At the PET-OMat-S (machine-learned potential) level, IrNiCu2 [P4mm, No. 99] shows a bulk elastic modulus of 187 GPa.
According to DFT-PBEsol, Li6YLuBi4 [C2/m] has a bulk elastic modulus of 42 GPa.